{"compound": "loss of H⁺ from C₃H₇NO₂S to give C₃H₆NO₂S⁻ in water", "system": "ligand, in any protonation state: L-cysteinate", "method": "ωB97M-V/SMD//B3LYP-D4 with 12 explicit outer waters plus a DLPNO-CCSD(T) correction found without them", "remark": "the method's mean absolute error on like measurements is 1.0 log units", "pK_a at 25 °C": 8.4}
{"compound": "the aqueous equilibrium [Ga(C2HO4)(H2O)5]²⁺ ⇌ [Ga(C2O4)(H2O)4]⁺ + H2O + H⁺", "system": "ligand, in any protonation state: oxalate", "method": "LC-ωPBE-D3(BJ)/SMD//B3LYP-D4 with no outer waters and a literature proton hydration energy", "remark": "the same calculation in ωB97M-V/SMD missed its lab check; the method's mean absolute error on like measurements is 4.1 log units", "pK_a at 25 °C": -7.5}
{"compound": "the aqueous equilibrium [TiF(OH)(H2O)4]²⁺ ⇌ [TiOF(H2O)4]⁺ + H⁺", "method": "ωB97M-V/SMD//B3LYP-D4 with 12 explicit outer waters plus a DLPNO-CCSD(T) correction found without them", "remark": "the same calculation in ωB97M-V/SMD missed its lab check; the method's mean absolute error on like measurements is 1.9 log units; a structure keeps a stray imaginary mode", "pK_a at 25 °C": -6.5}
{"compound": "aqueous acid–base equilibrium [TaO(C₂H₄NO₂)(OH)₂(H₂O)] ⇌ H⁺ + [TaO(C₂H₄NO₂)(OH)₃]⁻", "system": "ligand, in any protonation state: glycinate", "method": "r2SCAN-D4/SMD//B3LYP-D4 with no outer waters and a literature proton hydration energy", "remark": "the same calculation in ωB97M-V/SMD missed its lab check; the method's mean absolute error on like measurements is 4.0 log units", "pK_a at 25 °C": 6.0}
{"compound": "aqueous acid–base equilibrium [NbOCl(OH)₂(H₂O)₂] ⇌ H⁺ + [NbOCl(OH)₃(H₂O)]⁻", "method": "PBE0-D3(BJ)/SMD//B3LYP-D4 with no outer waters and a literature proton hydration energy", "remark": "the same calculation in ωB97M-V/SMD missed its lab check; the method's mean absolute error on like measurements is 4.1 log units", "pK_a at 25 °C": 5.4}
{"compound": "the aqueous equilibrium [TiCl3(OH)(H2O)2] ⇌ [TiOCl3(H2O)2]⁻ + H⁺", "method": "PBE0-D3(BJ)/SMD//B3LYP-D4 with no outer waters and a literature proton hydration energy", "remark": "the same calculation in ωB97M-V/SMD missed its lab check; the method's mean absolute error on like measurements is 4.1 log units", "pK_a at 25 °C": -0.2}
{"compound": "the aqueous equilibrium [Al(C2H5NO2)(OH)(H2O)4]²⁺ ⇌ [Al(C2H4NO2)(OH)(H2O)3]⁺ + H2O + H⁺", "system": "ligand, in any protonation state: glycinate", "method": "ωB97M-V/SMD//B3LYP-D4 with no outer waters and a literature proton hydration energy", "remark": "this method missed its lab check; the method's mean absolute error on like measurements is 4.1 log units", "pK_a at 25 °C": -2.0, "ΔG° of reaction at 25 °C [kJ/mol]": -11.4}
{"compound": "dissociation of aqueous [Ni(C₃H₄N₂)(H₂O)₅]²⁺ into [Ni(C₃H₄N₂)(OH)(H₂O)₄]⁺ and H⁺", "system": "ligand, in any protonation state: imidazole", "method": "PBE0-D3(BJ)/SMD//B3LYP-D4 with no outer waters and a literature proton hydration energy", "remark": "the same calculation in ωB97M-V/SMD missed its lab check; the method's mean absolute error on like measurements is 4.1 log units", "pK_a at 25 °C": 14.5}
{"compound": "reaction [Mo(OH)₂(H₂O)₄]⁺(aq) ⇌ [Mo(OH)₃(H₂O)₃](aq) + H⁺(aq)", "method": "PBE0-D3(BJ)/SMD//B3LYP-D4 with 12 explicit outer waters", "remark": "the same calculation in ωB97M-V/SMD missed its lab check; the method's mean absolute error on like measurements is 2.2 log units", "pK_a at 25 °C": 8.1}
{"compound": "dissociation of aqueous [Al(HSO₄)(H₂O)₅]²⁺ into [Al(SO₄)(H₂O)₅]⁺ and H⁺", "system": "ligand, in any protonation state: sulfate", "method": "PBE0-D3(BJ)/SMD//B3LYP-D4 with no outer waters and a literature proton hydration energy", "remark": "the same calculation in ωB97M-V/SMD missed its lab check; the method's mean absolute error on like measurements is 4.1 log units", "pK_a at 25 °C": -8.0}
{"compound": "dissociation of aqueous [MoO₂(H₂O)₄]²⁺ into [MoO₂(OH)(H₂O)₃]⁺ and H⁺", "method": "PBE0-D3(BJ)/SMD//B3LYP-D4 with no outer waters and a literature proton hydration energy", "remark": "the same calculation in ωB97M-V/SMD missed its lab check; the method's mean absolute error on like measurements is 4.1 log units", "pK_a at 25 °C": -12.3}
{"compound": "the aqueous equilibrium [Cr(NH3)(H2O)5]³⁺ ⇌ [Cr(NH3)(OH)(H2O)4]²⁺ + H⁺", "method": "PBE0-D3(BJ)/SMD//B3LYP-D4 with 12 explicit outer waters", "remark": "the same calculation in ωB97M-V/SMD missed its lab check; the method's mean absolute error on like measurements is 2.2 log units", "pK_a at 25 °C": 1.2}
{"compound": "the aqueous equilibrium [Ge(C4H4O6)(OH)2(H2O)] + H2O ⇌ [Ge(C4H4O6)(OH)3(H2O)]⁻ + H⁺", "system": "ligand, in any protonation state: L-tartrate", "method": "LC-ωPBE-D3(BJ)/SMD//B3LYP-D4 with no outer waters and a literature proton hydration energy", "remark": "the same calculation in ωB97M-V/SMD missed its lab check; the method's mean absolute error on like measurements is 4.1 log units", "pK_a at 25 °C": 4.4}
{"compound": "acid–base equilibrium [In(C₃H₄N₂)(H₂O)₅]³⁺ ⇌ H⁺ + [In(C₃H₄N₂)(OH)(H₂O)₄]²⁺ in aqueous medium", "system": "ligand, in any protonation state: imidazole", "method": "ωB97M-V/C-PCM//B3LYP-D4 with no outer waters and a literature proton hydration energy", "remark": "the same calculation in ωB97M-V/SMD missed its lab check", "pK_a at 25 °C": -6.4}
{"compound": "the aqueous equilibrium [CeF5]²⁻ + H2O ⇌ [CeF5(OH)]³⁻ + H⁺", "method": "ωB97M-V/C-PCM//B3LYP-D4 with no outer waters and a literature proton hydration energy", "remark": "the same calculation in ωB97M-V/SMD missed its lab check", "pK_a at 25 °C": 16.4}
{"compound": "dissociation of aqueous [Al(C₄H₅O₆)(H₂O)₄]²⁺ into [Al(C₄H₄O₆)(H₂O)₄]⁺ and H⁺", "system": "ligand, in any protonation state: L-tartrate", "method": "ωB97M-V/SMD//B3LYP-D4 with 12 explicit outer waters", "remark": "this method missed its lab check; the method's mean absolute error on like measurements is 1.6 log units", "pK_a at 25 °C": 0.2, "ΔG° of reaction at 25 °C [kJ/mol]": 0.9}
{"compound": "the aqueous equilibrium [Ba(NH3)(H2O)8]²⁺ ⇌ [Ba(NH3)(OH)(H2O)6]⁺ + H2O + H⁺", "method": "ωB97M-V/C-PCM//B3LYP-D4 with no outer waters and a literature proton hydration energy", "remark": "the same calculation in ωB97M-V/SMD missed its lab check", "pK_a at 25 °C": 13.9}
{"compound": "aqueous acid–base equilibrium [PbF₂(H₂O)] ⇌ H⁺ + [PbF₂(OH)]⁻", "method": "ωB97M-V/SMD//B3LYP-D4 with 12 explicit outer waters", "remark": "this method missed its lab check; the method's mean absolute error on like measurements is 1.6 log units", "pK_a at 25 °C": 8.0, "ΔG° of reaction at 25 °C [kJ/mol]": 45.7}
{"compound": "the aqueous equilibrium [NbOF(OH)3(H2O)]⁻ ⇌ [NbOF(OH)4]²⁻ + H⁺", "method": "ωB97M-V/SMD//B3LYP-D4 with no outer waters and a literature proton hydration energy", "remark": "this method missed its lab check; the method's mean absolute error on like measurements is 4.1 log units", "pK_a at 25 °C": 13.4, "ΔG° of reaction at 25 °C [kJ/mol]": 76.6}
{"compound": "aqueous acid–base equilibrium [Ta(C₂O₄)(OH)₃(H₂O)] ⇌ H⁺ + [Ta(C₂O₄)(OH)₄]⁻", "system": "ligand, in any protonation state: oxalate", "method": "ωB97M-V/SMD//B3LYP-D4 with 12 explicit outer waters plus a DLPNO-CCSD(T) correction found without them", "remark": "the same calculation in ωB97M-V/SMD missed its lab check; the method's mean absolute error on like measurements is 1.9 log units", "pK_a at 25 °C": 1.0}
{"compound": "conversion of aqueous [Sn(NH₃)(H₂O)₅]²⁺ to [Sn(NH₃)(OH)(H₂O)₂]⁺ and H⁺ accompanied by loss of 2 H₂O molecules", "method": "r2SCAN-D4/SMD//B3LYP-D4 with 12 explicit outer waters", "remark": "the same calculation in ωB97M-V/SMD missed its lab check; the method's mean absolute error on like measurements is 2.6 log units", "pK_a at 25 °C": -1.3}
{"compound": "dissociation of [VO₂(C₂H₄O₂)(H₂O)₃]⁺ into [VO(C₂H₃O₂)(OH)₂(H₂O)], H₂O and H⁺ in water", "system": "ligand, in any protonation state: acetate", "method": "ωB97M-V/SMD//B3LYP-D4 with 12 explicit outer waters plus a DLPNO-CCSD(T) correction found without them", "remark": "the same calculation in ωB97M-V/SMD missed its lab check; the method's mean absolute error on like measurements is 1.9 log units", "pK_a at 25 °C": 7.8}
{"compound": "dissociation of aqueous [Pd(NH₃)₃(H₂O)]²⁺ into [Pd(NH₃)₃(OH)]⁺ and H⁺", "method": "r2SCAN-D4/SMD//B3LYP-D4 with no outer waters and a literature proton hydration energy", "remark": "the same calculation in ωB97M-V/SMD missed its lab check; the method's mean absolute error on like measurements is 4.0 log units", "pK_a at 25 °C": 5.1}
{"compound": "the aqueous equilibrium [PO(OH)3] ⇌ [PO2(OH)2]⁻ + H⁺", "method": "PBE0-D3(BJ)/SMD//B3LYP-D4 with no outer waters and a literature proton hydration energy", "remark": "the same calculation in ωB97M-V/SMD missed its lab check; the method's mean absolute error on like measurements is 4.1 log units", "pK_a at 25 °C": 2.0}
{"compound": "aqueous acid–base equilibrium [WO₂(C₂H₄O₂)(OH)₂(H₂O)] ⇌ H⁺ + [WO₂(C₂H₃O₂)(OH)₂(H₂O)]⁻", "system": "ligand, in any protonation state: acetate", "method": "ωB97M-V/C-PCM//B3LYP-D4 with no outer waters and a literature proton hydration energy", "remark": "the same calculation in ωB97M-V/SMD missed its lab check", "pK_a at 25 °C": 0.0}
{"compound": "acid–base equilibrium [Mn(H₂O)₆]³⁺ ⇌ H⁺ + [Mn(OH)(H₂O)₅]²⁺ in aqueous medium", "method": "ωB97M-V/SMD//B3LYP-D4 with no outer waters and a literature proton hydration energy", "remark": "this method missed its lab check; the method's mean absolute error on like measurements is 4.1 log units", "pK_a at 25 °C": -14.1, "ΔG° of reaction at 25 °C [kJ/mol]": -80.4}
{"compound": "the aqueous equilibrium C2H5NO2 ⇌ C2H4NO2⁻ + H⁺", "system": "ligand, in any protonation state: glycinate", "method": "PBE0-D3(BJ)/SMD//B3LYP-D4 with no outer waters and a literature proton hydration energy", "remark": "the same calculation in ωB97M-V/SMD missed its lab check; the method's mean absolute error on like measurements is 3.8 log units", "pK_a at 25 °C": 12.1}
{"compound": "[OsO₄(OH)]⁻ + H₂O = [OsO₄(OH)₂]²⁻ + H⁺ (aqueous)", "method": "r2SCAN-D4/SMD//B3LYP-D4 with 12 explicit outer waters", "remark": "the same calculation in ωB97M-V/SMD missed its lab check; the method's mean absolute error on like measurements is 2.6 log units", "pK_a at 25 °C": 11.0}
{"compound": "[MoO₃(C₂H₃O₂)]⁻ + H₂O = [MoO₃(C₂H₃O₂)(OH)]²⁻ + H⁺ (aqueous)", "system": "ligand, in any protonation state: acetate", "method": "PBE0-D3(BJ)/SMD//B3LYP-D4 with no outer waters and a literature proton hydration energy", "remark": "the same calculation in ωB97M-V/SMD missed its lab check; the method's mean absolute error on like measurements is 4.1 log units", "pK_a at 25 °C": 12.7}
{"compound": "C₃H₁₁N₂⁺ = C₃H₁₀N₂ + H⁺ in aqueous solution", "system": "ligand, in any protonation state: 1,3-diaminopropane", "method": "ωB97M-V/SMD//B3LYP-D4 with 12 explicit outer waters", "remark": "the method's mean absolute error on like measurements is 1.1 log units", "pK_a at 25 °C": 9.7, "ΔG° of reaction at 25 °C [kJ/mol]": 55.4}
{"compound": "loss of H⁺ from H₂O₂ to give HO₂⁻ in water", "system": "ligand, in any protonation state: peroxide", "method": "r2SCAN-D4/SMD//B3LYP-D4 with 12 explicit outer waters", "remark": "the method's mean absolute error on like measurements is 2.0 log units", "pK_a at 25 °C": 7.1}
{"compound": "ionization equilibrium [SbF(OH)₅]⁻ ⇌ H⁺ + [SbOF(OH)₄]²⁻ in water", "method": "ωB97M-V/SMD//B3LYP-D4 with 12 explicit outer waters plus a DLPNO-CCSD(T) correction found without them", "remark": "the same calculation in ωB97M-V/SMD missed its lab check; the method's mean absolute error on like measurements is 1.9 log units", "pK_a at 25 °C": 12.5}